Simulation summary

PBE gives AlGa$_{3}$N$_{4}$ (Pm) (remark: doubtful: it includes the strain energy of another functional's geometry) an energy relative to the Cm order with 42% unlike pairs of -1.151 meV/atom.

PET-OMat-S (machine-learned potential) gives Cd4SeTe3 (Cc) an energy relative to the Cm order with 42% unlike pairs of -0.893 meV/atom.

PBEsol gives Al$_{3}$N$_{4}$Sc (Pm) (remark: doubtful: it includes the strain energy of another functional's geometry) an energy relative to the Cm order with 42% unlike pairs of -13.88 meV/atom.

revTPSS gives AsNb$_{3}$P$_{2}$ (Cm) (Cm-ordered, unlike-pair fraction 25%) (remark: doubtful: it includes the strain energy of another functional's geometry) an energy relative to the Cm order with 42% unlike pairs of -3.643 meV/atom.

PBEsol predicts that GaAl3As4 (Cc) has an energy relative to the Cm order with 42% unlike pairs of -0.006 meV/atom.